Simulation summary

Pb11Bi (space group Pmm2) was studied in SCAN, where its average volume per atom equals 30.5 A^3/atom.
Zr5TiN6 (space group C2/m) (+4.5% uniaxial strain along [001]) was studied in LDA, where its average volume per atom equals 11.4 A^3/atom.